First-principles data

Calculations on Ge2P2Te5 (space group P-3m1) with GGA-PBEsol (remark: doubtful: the gap is so narrow that the bands may be inverted) yield an electron band mass of 0.05 m_e.
With r2SCAN-L, we obtain for YLuF2Cl4 (space group C2) a volume of 19.9 Å³ per atom.
Calculations on Al1 Ga4 N1 P3 Sb1 (space group No. 8) with r²SCAN (remark: doubtful: the cell and its end members may not have kept one structure) yield an enthalpy of mixing ΔH_mix from the Imm2 end members Ga4AlP4Sb and Ga4AlN4Sb of 50.01 meV atom⁻¹.
With r²SCAN, we obtain for rubidium platinum selenide (Rb2PtSe2) (space group No. 71) ((100) in-plane biaxial strain of +3.6%) a volume of 31.3 Å³ per atom.